DFT results

According to r2SCAN, Sn at the Σ9 (114)[1$\bar{1}$0] symmetric tilt grain boundary in fcc Ir (solute coverage 0.8 atoms/nm²) (remark: this method missed its lab check; a lower structure may exist) has an energy change on moving the solute from its most stable bulk Ir site to the most stable segregation site (negative if bound) of -1.17 eV.